Simulation summary

| Compound | Symmetry | Method | Remark | Result |
|---|---|---|---|---|
| Li12Mo5O17 | P-1 | r²SCAN+U | - | E_f -2.2 eV/atom |
| V5GaAl2 | I4/mmm | r2SCAN | - | maximum spin moment within an atomic sphere 0.93 μ_B; average spin splitting within 1 eV below the valence band maximum 0.162 eV; average spin splitting within 1 eV above the conduction band minimum 0.12 eV; maximum current spin polarization 11 % |
| YHf3 | P6_3/mmc | r2SCAN | - | maximum ρλ over the transport axes 33.7 ×10⁻¹⁶ Ω m² |
| SrCaGa2Si2 | P6_3/mmc | r2SCAN | - | real permittivity ε′ at 633 nm 13; imaginary relative permittivity (2nk) at 633 nm 10 |
| Na2BaPu2O7 | I4/mmm | r2SCAN | - | calculated bandgap energy 1.0 eV |
| Mg3Au2Zn9 | Immm | r2SCAN | - | Fermi-level density of states 0.27 per eV per atom |
| ordered Ba0.5Ca0.5Se | P4/nmm | r²SCAN+rVV10 | - | 5p-projected electron count per Ba site in the occupied bands 6.0; occupied Ba 5p band center relative to the valence band maximum -11.81 eV; 4p-projected electron count per Se site in the occupied bands 5.4; occupied Se 4p band center relative to the valence band maximum -1.13 eV |
| MnCoGe | P4/nmm | r2SCAN | - | Bader partial charge averaged over Mn sites 0.77 e; Bader partial charge averaged over Co sites -0.29 e; Bader partial charge averaged over Ge sites -0.48 e |
| zincospiroffite (Zn2Te3O8) | - | r2SCAN | - | elastic constant C11 65.1 GPa; elastic constant C12 41.6 GPa; elastic constant C13 31.3 GPa; elastic constant C22 110 GPa; elastic constant C23 20.0 GPa; elastic constant C33 73.3 GPa |
| NiCl2·4H2O | P2_1/c | r²SCAN+U+rVV10 | - | calculated bandgap energy 4.5 eV |
| HfPt5Zn2 | I4/mmm | r2SCAN | - | elastic constant C11 313 GPa; elastic constant C12 167 GPa; elastic constant C13 185 GPa; elastic constant C33 271 GPa; elastic constant C44 108 GPa; elastic constant C66 119 GPa |
| Y3SeO7 | C222_1 | r2SCAN | - | real permittivity ε′ at 633 nm 4.8; imaginary relative permittivity (2nk) at 633 nm 0.14 |
| NdCuO2 | R-3m | r2SCAN | 4f levels left out | ∂Eg/∂p 4.3 meV/GPa; calculated bandgap volume deformation potential αV -0.50 eV; calculated derivative of the smallest direct gap with respect to ln V -0.39 eV; bulk modulus 115 GPa |
| CaZnAl | Pnma | r2SCAN | - | Fermi-level density of states 0.45 per eV per atom |
| Na8ZrSi6O18 | R-3m | r2SCAN | - | principal component of the electric field gradient at the zirconium site -3.51 ×10²¹ V/m²; EFG asymmetry parameter η at the Zr site 0.00; magnitude of CQ(Zr) 15.0 MHz; highest pure quadrupole resonance frequency of zirconium 4.49 MHz; principal component of the electric field gradient at the silicon site -4.39 ×10²¹ V/m²; EFG asymmetry parameter η at the Si site 0.59 |
| FrAs4O6Br | P6/mmm | r²SCAN+rVV10 shifted to the HSE06 gap | - | refractive index at 589 nm (E ⊥ c) 2.04; RI at 589 nm (along c) 1.89 |